Au7Pt (No. 225), neutral missing Au atom (next to 12 Au), 32-atom cell, Pt-rich by SOGGA11 (remark: doubtful: it includes the strain energy of another functional's geometry) -> defect formation enthalpy ΔH_f 0.62 eV
YPo (No. 225), neutral Y-on-Po antisite defect, 32-atom cell, Y-rich by r2SCAN (remark: doubtful) -> defect formation enthalpy ΔH_f 2.46 eV
InPd3Ba2 (No. 166), neutral missing In atom, 24-atom cell, from the pure elements by PBEsol -> defect formation enthalpy ΔH_f 1.45 eV
RhIrMo2 (No. 25), neutral missing Mo atom (site 2 of 2), 32-atom cell, from the pure elements by PBEsol -> defect formation enthalpy ΔH_f 3.26 eV
Mn6N (No. 12), neutral N self-interstitial, 28-atom cell, Mn-rich by r2SCAN -> defect formation enthalpy ΔH_f -2.53 eV
Rb2GeCl4Br2 (No. 139), neutral missing Rb atom, 36-atom cell, from the pure elements by GAM (remark: doubtful: it includes the strain energy of another functional's geometry) -> defect formation enthalpy ΔH_f 4.69 eV
CuAg6 (No. 166), neutral missing Ag atom (site 3 of 3), 28-atom cell, Ag-rich by PBEsol -> defect formation enthalpy ΔH_f 0.91 eV
AgPd2Se4 (No. 227), neutral missing Se atom, 56-atom cell, from the pure elements by optB86b-vdW (remark: doubtful: it includes the strain energy of another functional's geometry) -> defect formation enthalpy ΔH_f 1.36 eV